F8SnSr2 (No. 8)
functional: r²SCAN
mean Bader effective charge QB of Sr: 1.75 e
mean Bader effective charge QB of Sn: 2.85 e
mean Bader effective charge QB of F: -0.79 e

O2SeY2 (No. 194)
functional: r²SCAN
mean Bader effective charge QB of Y: 2.14 e
mean Bader effective charge QB of O: -1.45 e
mean Bader effective charge QB of Se: -1.38 e

BCuGdO5Ra (No. 100)
functional: r2SCAN+U
mean Bader effective charge QB of Ra: 1.63 e
mean Bader effective charge QB of Gd: 2.20 e
mean Bader effective charge QB of Cu: 1.11 e
mean Bader effective charge QB of B: 2.41 e
mean Bader effective charge QB of O: -1.47 e

C8H16O4 (I4)
functional: r2SCAN+rVV10
mean Bader effective charge QB of C: 0.49 e
mean Bader effective charge QB of H: 0.04 e
mean Bader effective charge QB of O: -1.14 e

BrCeO2Sr (No. 36)
functional: r2SCAN+U
mean Bader effective charge QB of Sr: 1.59 e
mean Bader effective charge QB of Ce: 2.01 e
mean Bader effective charge QB of O: -1.38 e
mean Bader effective charge QB of Br: -0.84 e

Y2Mn3Al9 (Cmcm)
functional: r²SCAN
mean Bader effective charge QB of Y: 1.50 e
mean Bader effective charge QB of Mn: -1.46 e
mean Bader effective charge QB of Al: 0.16 e

BaSn3Zn3 (No. 166)
functional: r²SCAN
mean Bader effective charge QB of Ba: 1.23 e
mean Bader effective charge QB of Zn: -0.05 e
mean Bader effective charge QB of Sn: -0.36 e

CoRh2Te6 (No. 12)
functional: r2SCAN+rVV10
mean Bader effective charge QB of Co: 0.12 e
mean Bader effective charge QB of Rh: -0.24 e
mean Bader effective charge QB of Te: 0.06 e